Simulation summary

According to PET-OMAD-S (machine-learned potential), monoclinic ordered Mg0.5Zn0.5O (space group Cm) (+1.5% uniaxial strain along [100], other dimensions held) has an E(ε) − E(0) of 1.472 meV per atom and an axial stress under uniaxial loading (tensile positive) of 2.660 GPa.